SrPdSb (No. 194)
functional: PET-OMat-S (machine-learned potential)
lowest optical phonon at the zone centre (negative if imaginary): 47.19 cm⁻¹

AgAuSn (No. 216)
functional: DFT-PBEsol
lowest optical phonon at the zone centre (negative if imaginary): 111.4 cm⁻¹

Sr4AuCd3 (No. 25)
functional: SevenNet-0 (machine-learned potential)
lowest optical phonon at the zone centre (negative if imaginary): 25.70 cm⁻¹

Ta4FeCu3 (P4/mmm)
functional: DFT-HSE06
lowest optical phonon at the zone centre (negative if imaginary): 56.65 cm⁻¹

Ti3Pt2Ni (P21/m)
functional: SevenNet-0 (machine-learned potential)
lowest optical phonon at the zone centre (negative if imaginary): 50.98 cm⁻¹

MgSnTe2 (P4/nmm)
functional: DFT-PBEsol
lowest optical phonon at the zone centre (negative if imaginary): 21.19 cm⁻¹
reflectance at 589 nm: 60.27 %
extinction coefficient at 589 nm: 3.908
refractive index at 193 nm: 1.186
extinction coefficient at 193 nm: 2.417

Sr4SO3 (No. 215)
functional: DFT-PBEsol
lowest optical phonon at the zone centre (negative if imaginary): 81.76 cm⁻¹

AgInS2 (No. 156)
functional: DFT-r2SCAN
lowest optical phonon at the zone centre (negative if imaginary): 30.02 cm⁻¹

Sr5Pd (No. 123)
functional: DFT-HSE06
lowest optical phonon at the zone centre (negative if imaginary): 28.75 cm⁻¹

C20H14F4O4 (P-1)
functional: r2SCAN+D3(BJ)
lowest optical phonon at the zone centre (negative if imaginary): 34.88 cm⁻¹

CoWF6 (No. 148)
functional: CHGNet 0.3.0 (machine-learned potential)
lowest optical phonon at the zone centre (negative if imaginary): 67.65 cm⁻¹

WTiS4 (No. 187)
functional: r2SCAN+D3(BJ)
lowest optical phonon at the zone centre (negative if imaginary): 30.20 cm⁻¹